Within r2SCAN meta-GGA, NaY2OsO6 [P21/c] is found to have an osmium electric field gradient (Vzz) of -5.48 ×10²¹ V/m², an Os quadrupolar asymmetry parameter ηQ of 0.92, a magnitude of e²qQ/h at the Os site of 114 MHz and a frequency of the uppermost Os NQR line of 64.5 MHz.
Within r2SCAN meta-GGA, PtPdMg [Pnma, no. 62] is found to have a platinum electric field gradient (Vzz) of -5.18 ×10²¹ V/m² and a Pt quadrupolar asymmetry parameter ηQ of 1.